crystal & symmetry & functional & result \\
\hline
HfAuCuZn & F-43m & HSEsol & density of states within about 0.2 eV of the Fermi level 0.260 states/eV per atom; mean Fermi velocity 6.958 10⁵ m/s \\
Al3 Hf2 Pt1 & Cmmm, No. 65 & HSE & elastic Debye temperature 363.3 K \\